{"formula": "ordered Sr₀.₅Ca₀.₅ClF", "sg": "P4/nmm", "xc": "hybrid DFT (HSE06)", "calculated energy band gap [eV]": 6.95}